Calculations on the reaction Mo(PhEt)2 → Mo(PhEt)* + PhEt (Mo(PhEt)2 = bis(ethylbenzene)molybdenum) on amorphous Ta2O5 surface with an OH density of 4.7 nm⁻² (1.27 nm² supercell) with rev-vdW-DF2//r2SCAN+rVV10 (remark: r2SCAN+rVV10 missed its lab check on barriers; a lower path may exist; crowded by its periodic images; from a constrained structure, not a true saddle; one patch of a glass that a learned potential made; the slab has a lower form) yield a barrier height measured from the adsorbed state of 2.40 eV.
Calculations on the reaction [C4H9O3P]H* + Hf(NEtMe)4 → [C4H9O3P]Hf(NEtMe)3* + HNEtMe (Hf(NEtMe)4 = tetrakis(ethylmethylamido)hafnium) at a full inhibitor layer of butylphosphonic acid (bound by BuPO3H2 + OH* → PC4H10O3* + H2O; 3.4 per nm²) on amorphous SiO2 surface with an OH density of 4.1 nm⁻² (10 Pa gas pressure, 1.45 nm² cell) with transition-state theory on ωB97M-V//r2SCAN+rVV10 (remark: not checked against measurements; a chelated product may be lower; one patch of a glass that a learned potential made; the slab has a lower form; with estimated vibrations) yield a log10[k_des(product) (s⁻¹)] at 250 °C of 12.3.